PSG with a 1:8 P:Si atomic ratio (modeled as Si32P4O74), one H2O molecule, at one cell's lowest site, centred 2.16 Å from the nearest atom of the undisturbed glass, closest contact H to O 1.70 Å, at rest | r2SCAN+rVV10 (remark: the glass is a bond-switching model) | highest harmonic normal-mode frequency of the gas species with the glass network fixed 3550 1/cm | harmonic wavenumber ν̃ of the 2nd highest guest mode in a rigid glass matrix 3230 1/cm | 3rd highest harmonic frequency from the guest-only partial Hessian 1600 1/cm | 4th highest harmonic frequency from the guest-only partial Hessian 970 1/cm | 5th highest harmonic frequency from the guest-only partial Hessian 830 1/cm | 6th highest harmonic frequency from the guest-only partial Hessian 590 1/cm
TaN in Fm-3m, randomly placed H atoms on N sites, 2.9 per 100 lattice sites, or 6% of the N sites, atoms at rest, averaged over directions | PBEsol + Kubo-Greenwood (remark: not checked against measurements; may be somewhat high, as the method gives the perfect crystal a resistivity too; the perfect host distorts too; part may come from the host's own distortion) | residual resistivity ρ0 57.9 uOhm cm | residual electrical resistivity normalized by defect concentration 20 μΩ cm per % of sites
amorphous HfO2 with 6.7 OH/nm², reaction OH* + MeSO3H → O3SMe* + H2O (MeSO3H = methanesulfonic acid), 1.19 nm² cell, gas at 10 Pa | transition-state theory on r2SCAN+rVV10 (remark: this method missed its lab check on sticking probabilities; no saddle was found; one patch of a glass that a learned potential made; other bonds change too; with estimated vibrations) | lg(r_net / s⁻¹) per site, competing pathways excluded, T = 150 °C 4.4 | lg(r_net / s⁻¹) per site, competing pathways excluded, T = 250 °C 4.4 | lg(r_net / s⁻¹) per site, competing pathways excluded, T = 350 °C 3.4 | lg(r_net / s⁻¹) per site, competing pathways excluded, T = 450 °C 3.2
the 180° domain wall on (10-10) in wurtzite Al0.833Ga0.167N, the zigzag inversion boundary IDB*, one random arrangement of 216 sites | LDA on r2SCAN+rVV10 geometries (remark: not checked against measurements) | domain wall energy per unit area 281 mJ/m² | mean barrier for uniform one-step translation of the domain wall without kinks or nuclei 545 mJ/m²
rock-salt SnSb in Fm-3m, r2SCAN structure | r2SCAN + SOC + Boltzmann transport with a constant relaxation time (remark: the same calculation in r2SCAN missed its lab check on Hall coefficients for a constant mean free path; without dispersion, so weakly bound layers or chains may lie too far apart) | ordinary RH (295 K, B → 0) -1.85 ×10⁻¹⁰ m³/C
aqueous-phase conversion of [MoO2(O2)(OH)]⁻ to [MoO(O2)2(OH)]⁻ by H2O2 with release of H2O, ligand, in any protonation state: peroxide | ωB97M-V/SMD//B3LYP-D4 with no outer waters (remark: not checked against measurements, and ωB97M-V/SMD's mean absolute error on binding constants is 8.1 log units) | log K at 25 °C 4.5 | standard reaction Gibbs energy at 25 °C -25.9 kJ mol⁻¹
cobalt silicide CoSi in P213, Si randomly substituted for Co, 3.1 per 100 lattice sites, or 6% of the Co sites | r2SCAN on PBEsol geometries | rough proportion of the projected density of states (PDOS) at the Fermi energy due to cobalt 91 % | rough proportion of the projected density of states (PDOS) at the Fermi energy due to silicon 9 %
wurtzite GaN in P63mc, interstitial Al, charge +3 | r2SCAN + T-matrix (remark: not checked against measurements; the defect's scattering is probably a little low; a weak resonance can come from the cell's size) | phonon-scattering resonance frequency f_res 3.2 THz
wurtzite AlN(0001) film sandwiched between two Ni(111) electrodes under short-circuit boundary conditions, 8 cation planes thick, fcc Ni strained to fit the film, abrupt single-domain model | RPBE on r2SCAN+rVV10 geometries (remark: the same calculation in r2SCAN+rVV10 missed its lab check; includes any change in the interface's bonding) | change in electron Schottky barrier height on polarization reversal (P away from minus toward the electrode) -0.25 eV
polar orthorhombic (Pca21) Hf0.5Zr0.5O2 with Al on 6.25% of the cation sites and Ta on 6.25% of the cation sites, stress-free, one quasi-random Hf14Zr14Al2Ta2O64 cell, uniform polarization reversal with the polar and spacer layers swapping roles | DFT-r2SCAN (remark: not checked against measurements; another path to the same state is lower) | ferroelectric switching energy barrier 30.4 meV per formula unit
bare Ru(0001), reaction [C2H5O]* + MoO2Cl2 → Cl* + [C2H5O]MoO2Cl* at a full inhibitor layer of ethanol (bound by EtOH → C2H5O* + ½ H2; 5.7 per nm²), less one molecule per cell,, 1.57 nm² cell | rev-vdW-DF2//r2SCAN+rVV10 (remark: not checked against measurements) | ΔE, separated reactants → adsorbed products -2.02 eV | ΔE, separated reactants → separated products -0.40 eV
gaseous GaHF2, name: difluorohydridogallium | r2SCAN-D4//ωB97X-D3(BJ) (remark: not checked against measurements) | adiabatic IE with rearrangement upon ionization 10.10 eV | EA_ad 1.10 eV | vertical electron detachment energy of the anion 2.23 eV
dissociation of AlHI into AlI and H in the gas phase | PBE0-D3(BJ)//ωB97X-D3(BJ) (remark: not checked against measurements) | ΔE_diss(0 K) 1.60 eV
bcc W(110) / 1 atomic plane of hcp Ti(0001) / bcc W(110) junction, listed from the bottom up, matched at 15:14:15 surface cells, strained by up to 1.3%, close-packed rows parallel | PBEsol + Landauer transport (remark: the same calculation in r2SCAN missed its lab check on sharp joins of pure metals; an idealized interface; a layer is distorted or partly rebuilt; its magnetic state is unsure) | AR 1.05 fΩ m² | mean probability of electron backscattering at the interface 48.3 % | area-normalized Landauer conductance 0.4606 ×10¹⁵ S/m²
4H-SiC in P63mc, P_Si–Vac_Si complex, 4H polytype, charge 0, spin 3/2, on the hexagonal site of Si and the quasi-cubic site of Si, about Cs symmetry, nucleus: Si with 4 C at 1.83 to 1.92 Å, 4.92 Å from the atom with the most spin, mean of 2 alike | r2SCAN on HSE06 geometries | ∫(ρ↑ − ρ↓) dV over the atom's Voronoi cell 0.005 electrons
3C-SiC (space group F-43m) with 1.56% of the C atoms replaced by Te (7.6×10²⁰ cm⁻³), periodic array of neutral dopants, at the undoped r2SCAN lattice, no spin-orbit coupling | DFT-r2SCAN (remark: not checked against measurements) | EF − EC (rigid-band approximation, undoped host at the same electron concentration) 0.643 eV | rigid-band DOS at EF of the host at the same n-type carrier concentration 4e+21 per eV per cm³